Simulation summary

crystal; symmetry; system; method; remark; result
Ge(111), with one H on each top Ge atom; -; "etch step Cl(g) → Cl (on its neighbour Ge), with the surface's Ge-Ge parted (the first reaction of Cl• near the Ge-Ge back bond of (*Ge)GeCl3; once the site has reacted with 2 HCl), 1.25 nm² cell"; rev-vdW-DF2//r²SCAN+rVV10; "not checked against measurements; its electronic state is in doubt; without the halogen atom's spin-orbit coupling"; reaction energy (from the separated reactants to the product) -2.36 eV
Sc at the Σ7 (321)[-111] symmetric tilt grain boundary in bcc Mo; -; solute swapped for a Mo atom 0.8 Å from the plane of the boundary, one per 0.93 nm² of boundary area; r²SCAN; this method missed its lab check; segregation energy from a substitutional site in bulk Mo (negative if bound) -0.12 eV
amorphous GaZnO_x (Ga/Zn = 1/2); -; "Zn atom (bonded to 4 O; 3.24 Å from the defect) at an O vacancy holding two H (charge 0; as two H on metals; the missing O was bonded to 1 Ga and 3 Zn; nearest metals Ga at 1.8 Å, Zn at 2.1 Å, Zn at 2.2 Å, Zn at 3.1 Å and Zn at 3.2 Å)"; HSE06 on r²SCAN geometries; "such values missed their lab check; a learned potential made the glass; includes a lasting rearrangement of the glass"; quadrupole coupling C_Q of ⁶⁷Zn 38.2 MHz
wurtzite BeO; P6_3mc; complex formed by a B-for-Be substitution and a B-for-Be substitution, charge -2, C1 symmetry, atom: the defect's B with the longer distance to its nearest O, with 2 O, 1 B and 1 Be as neighbours; r²SCAN; -; "on-site force constant (stiffest axis, with all other atoms held) 50.0 eV/Å²; on-site force constant (middle axis, with all other atoms held) 26.1 eV/Å²; on-site force constant (softest axis, with all other atoms held) 12.7 eV/Å²"
low-density amorphous InGaZnO4 (5.24 g/cm³); -; "Zn atom (neighbours O at 1.94, 1.95, 1.96 and 2.07 Å; nearest metal Ga at 2.63 Å; 4.95 Å from the defect) at an O vacancy holding one H (charge 0; as H on metal; the missing O was bonded to 2 In and 1 Ga; nearest metals Ga at 2.0 Å, In at 2.3 Å, In at 2.9 Å, Ga at 3.0 Å and In at 3.5 Å)"; HSE06 on r²SCAN geometries; "a learned potential made the glass; it may ionize in a larger cell; this form is never the stable one in HSE06"; "net s spin on the atom (in its PAW sphere) 0.007 electrons; net p spin on the atom (in its PAW sphere) 0.005 electrons; net d spin on the atom (in its PAW sphere) 0.009 electrons"
Mn diffusion along the coincidence interface of Cu(111) with β-Si3N4(0001); -; matched at 9:1 surface cells, rotated by 0°, Si3N4 strained by -0.3% and -0.3%; RPBE; "the same calculation in r2SCAN missed its lab check; an idealized interface"; "energy of the pair of substitutional Mn and a vacancy on Cu sites above the most stable state of Mn there 0.55 eV; energy of the Mn interstitial or interstitialcy above the most stable state of Mn there 0.30 eV"
amorphous In-Zn oxide (In:Zn = 1:3); -; "Zn atom (bonded to 4 O; 3.78 Å from the defect) at an O vacancy with one H 3.4 Å away (charge -1; as H on metal; the missing O was bonded to 4 Zn; the metals nearest to the vacant site are In at 1.8 Å, Zn at 1.9 Å, Zn at 1.9 Å, Zn at 2.7 Å and Zn at 3.1 Å)"; r²SCAN; "such values missed their lab check; a learned potential made the glass; it may ionize in a larger cell; metals trap two of the electrons, and in HSE06 such forms are almost never as stable as charge +1; the sign means little, as η is near 1"; "quadrupole coupling C_Q of ⁶⁷Zn 12.5 MHz; field-gradient asymmetry η 0.93"
SnO2(110) (rutile, fluorinated, F coverage 9.3 nm⁻²); -; reaction Sn(OCH3)3* + F* + Si(CH3)3(OCH3)(g) → Sn(OCH3)4* + SiF(CH3)3(g) at a top Sn atom (originally bonded to 5 O and 1 F), A = 1.29 nm² per surface cell; rev-vdW-DF2//r²SCAN+rVV10; "not checked against measurements; a state may be metastable; sensitive to the slab's thickness"; reaction energy of the ligand's uptake -0.34 eV